Compound; Space group; Functional; Remark; Result
orthorhombic Pt2Rb3CsH4; Amm2, #38; BEEF-vdW; doubtful; hole effective mass (harmonic mean over directions) 1.083 m_0
cubic Y4ZnMgO8; F-43m, #216; DFT-PBEsol; -; "hole effective mass (harmonic mean over directions) 1.171 m_0; Hill-averaged shear modulus GH 63.11 GPa; Young's modulus (Voigt–Reuss–Hill average) 162.2 GPa; max. Γ phonon freq. (computed cell) 545.5 cm^-1; ΔH_mix relative to ZnY2O4 (Fd-3m) and MgY2O4 (Fd-3m) -1.009 meV atom⁻¹; Poisson's ratio νH in the Hill approximation 0.285"
tetragonal Ga2BP3; I-4m2, #119; LAK; -; hole effective mass (harmonic mean over directions) 0.266 m_0
monoclinic Nb2MgO2F8; C2/m, #12; rVV10; doubtful; hole effective mass (harmonic mean over directions) 5.780 m_0
monoclinic Mo2WSTe3Se2; Cm, #8; rVV10; -; "hole effective mass (harmonic mean over directions) 1.236 m_0; Hill-averaged shear modulus GH 24.16 GPa; Young's modulus (Voigt–Reuss–Hill average) 60.78 GPa; max. Γ phonon freq. (computed cell) 351.4 cm^-1; ΔH_mix relative to WMo2SSe5 (Cm) and WMo2STe5 (Cm) 7.512 meV atom⁻¹; Poisson's ratio νH in the Hill approximation 0.258"
CaCu2SiS4; I-42m; mTASK; -; hole effective mass (harmonic mean over directions) 0.930 m_0
rhombohedral BaSbH; R3m, #160; DFT-r2SCAN; -; hole effective mass (harmonic mean over directions) 0.271 m_0
monoclinic ZnLiRbO2; C2/m, #12; DFT-r2SCAN; -; hole effective mass (harmonic mean over directions) 1.538 m_0